Q: What does r2SCAN give for FeAl<sub>6</sub>Ge<sub>2</sub> (P-62m, hexagonal)?
A: The maximum sphere-projected spin moment is 1.01 μB.

Task: estimate the r2SCAN result for ZrNbO<sub>4</sub> (P2<sub>1</sub>/c, monoclinic).
Answer: maximum sphere-projected spin moment 0.45 μB and altermagnetic stabilisation energy, min E<sub>other</sub> − min E<sub>AM</sub> -23 meV per magnetic atom

Q: What does r2SCAN give for Ca2InOsO6 (P21/c)?
A: The maximum sphere-projected spin moment is 1.38 μB and the altermagnetic stabilisation energy, min E<sub>other</sub> − min E<sub>AM</sub> is -2.1 meV per magnetic atom.

Task: estimate the r2SCAN result for Fe<sub>3</sub>GaAl<sub>2</sub> (Pmmm, orthorhombic).
Answer: maximum sphere-projected spin moment 2.30 μB